{"formula": "m-hafnium(IV) oxide", "case": "complex formed by a S atom occupying an O lattice site and a F atom occupying an O lattice site, charge 0, spin 1/2, on the O site with 3 Hf at a mean 2.08 Å and the O site with 3 Hf at a mean 2.08 Å, about C1 symmetry, nucleus: Hf with 7 O at 2.05 to 2.27 Å, 3.49 Å from the atom with the most spin", "xc": "PBEsol on HSE06 geometries", "remark": "this charge is never the stable one", "Voronoi atomic spin population ρ [electrons]": 0.016}